When tetragonal Ca2AgAu4Zn3 [P-4m2] is calculated with r2SCAN meta-GGA, the interband ε2 (3 eV) is 4.1 and the interband ε2 (5 eV) is 5.4.

We ran r2SCAN meta-GGA on Rh3BiH [Pm-3m] and found that its interband ε2 (0.5 eV) is 6.2, its interband ε2 (0.75 eV) is 19, its interband ε2 (1 eV) is 18, its interband ε2 (1.25 eV) is 23, its interband ε2 (1.5 eV) is 24 and its interband ε2 (2 eV) is 71.

When La4SI5 [C2/m] is calculated with r²SCAN+rVV10, the interband ε2 (0.5 eV) is 6.6, the interband ε2 (0.75 eV) is 17, the interband ε2 (1 eV) is 17, the interband ε2 (1.25 eV) is 12, the interband ε2 (1.5 eV) is 11 and the interband ε2 (2 eV) is 4.4.

We ran r2SCAN meta-GGA on orthorhombic TiTaN [Pnma] and found that its interband ε2 (0.5 eV) is 61, its interband ε2 (0.75 eV) is 51, its interband ε2 (1 eV) is 44, its interband ε2 (1.25 eV) is 31, its interband ε2 (1.5 eV) is 26 and its interband ε2 (2 eV) is 21.

When orthorhombic Ca2GaGe [Amm2] is calculated with r2SCAN meta-GGA, the interband ε2 (3 eV) is 13 and the interband ε2 (5 eV) is 6.2.

When orthorhombic Ho2RuB6 [Pbam] is calculated with r2SCAN meta-GGA, the interband ε2 (0.5 eV) is 13, the interband ε2 (0.75 eV) is 8.2, the interband ε2 (1 eV) is 12, the interband ε2 (1.25 eV) is 13, the interband ε2 (1.5 eV) is 16 and the interband ε2 (2 eV) is 18.

When monoclinic Pt8Ge2B [C2/m] is calculated with r2SCAN meta-GGA, the interband ε2 (0.5 eV) is 84, the interband ε2 (0.75 eV) is 63, the interband ε2 (1 eV) is 53, the interband ε2 (1.25 eV) is 36, the interband ε2 (1.5 eV) is 29 and the interband ε2 (2 eV) is 21.

When orthorhombic Y2NiRuGa4 [Amm2] is calculated with r2SCAN meta-GGA, the interband ε2 (3 eV) is 14 and the interband ε2 (5 eV) is 9.2.